Within DFT-r2SCAN, an O atom (bonded to 2 Ga and 1 Zn; 3.86 Å from the defect) at an O vacancy (charge +2; the missing O was bonded to 2 In and 1 Zn; nearest metals In at 2.2 Å, Ga at 2.4 Å, Zn at 2.7 Å, Ga at 3.0 Å and In at 3.0 Å) in amorphous InGaZnO4 (remark: such values missed their lab check; a learned potential made the glass) is found to have a quadrupole coupling C_Q of ¹⁷O of -3.85 MHz and a field-gradient asymmetry η of 0.81.